Calculated properties

We ran PBE on CdAg (space group Pm-3m, cubic) and found that its electronic density of states near the Fermi level (within about 0.2 eV) is 0.260 states/eV per atom and its Fermi-surface average of vF is 14.53 10⁵ m/s.